Computed values

formula  space group  system  method  remark  E_f [eV]
Na2H  P-3m1  neutral H vacancy, 27-atom cell, H-rich  DFT (LDA)  -  0.55
Y2AlN3  R3  neutral Al vacancy (site 2 of 2), 24-atom cell, from the pure elements  WC  doubtful: it includes the strain energy of another functional's geometry  7.64
trigonal PbSi5C6  P3m1  Pb_Si⁰ (site 5 of 5), 36-atom cell, from the pure elements  DFT (r2SCAN)  doubtful: it includes the strain energy of another functional's geometry  3.75
monoclinic ZrSnS4  Pc  Sn_Zr⁰, 24-atom cell, from the pure elements  DFT (PBEsol)  -  4.22
trigonal GaAlNAs  P3m1  V_N⁰ (next to 1 Al), 36-atom cell, from the pure elements  PET-OMat-S (machine-learned potential)  -  2.06
In4PAs2Sb  P3m1  neutral As-on-Sb antisite, 32-atom cell, from the pure elements  r2SCAN+D3(BJ)  doubtful: it includes the strain energy of another functional's geometry  -0.42
Ge3Si3N8  Pm  neutral Ge vacancy (site 3 of 3), 28-atom cell, from the pure elements  DFT (PBE)  doubtful: it includes the strain energy of another functional's geometry  8.54
TaW3Si8  Pmmm  neutral W vacancy (site 1 of 2), 24-atom cell, from the pure elements  DFT (PBE)  -  3.86
trigonal Cd2Zn2S3Se  P3m1  V_S⁰ (next to 4 Cd), 32-atom cell, from the pure elements  DFT (r2SCAN)  -  3.00
trigonal Ge3Si2C3  P3m1  Ge_Si⁰ (site 1 of 2), 32-atom cell, from the pure elements  MACE-MPA-0 (machine-learned potential)  -  0.38
MnP-type PtSi  -  V_Si⁰, 32-atom cell, Pt-rich  PET-MAD-S 1.6 (machine-learned potential)  -  -0.49
hexagonal La2O3  -  La_i⁰, under +2% of biaxial strain in the (0001) plane, 30-atom cell, O-rich  DFT (PBE)  -  13.12
NaCl-type NaH  -  V_H⁰, 32-atom cell, H-rich  MACE-MPA-0 (machine-learned potential)  -  0.87
monoclinic Ga3AlO6  Cm  V_O⁰ (site 6 of 6), 30-atom cell, from the pure elements  DFT (PBE)  doubtful: it includes the strain energy of another functional's geometry  4.56
tetragonal Ta2NbC3  I4/mmm  O_i⁰, 30-atom cell, from the pure elements  DFT (PBEsol)  -  1.93
rutile VO2  -  Vac_V⁰, 24-atom cell, O-rich  DFT (PBEsol)  -  -2.58
Li3Ag  Fm-3m  neutral Ag-on-Li antisite (next to 8 Li), 32-atom cell, Li-rich  WC  doubtful: it includes the strain energy of another functional's geometry  0.32
orthorhombic Si2CGe  Pmn21  Ge_C⁰, 32-atom cell, from the pure elements  DFT (PBE)  -  0.59
rhombohedral TaCu  R-3m  Cu_Ta⁰, 32-atom cell, Cu-rich  DFT (PBEsol)  doubtful: it includes the strain energy of another functional's geometry  0.72
trigonal Ti2NbMoN4  P3m1  V_N⁰ (next to 6 Ti), 32-atom cell, from the pure elements  PET-MAD-S 1.6 (machine-learned potential)  -  4.16
cubic Si4GeC3  P-43m  C_Si⁰, 32-atom cell, from the pure elements  PET-OMAD-S (machine-learned potential)  -  3.13
tetragonal HfZrO4  P-4m2  V_O⁰ (10-fold site), under +2.4% of biaxial strain in the (001) plane, 48-atom cell, from the pure elements  DFT (LDA)  -  6.38
rock-salt PbSe  -  Pb_i⁰, 32-atom cell, Pb-rich  PET-OMat-S (machine-learned potential)  -  2.10
trigonal CdZnSSe  P3m1  V_Se⁰ (next to 4 Zn), 36-atom cell, from the pure elements  DFT (PBE)  -  3.32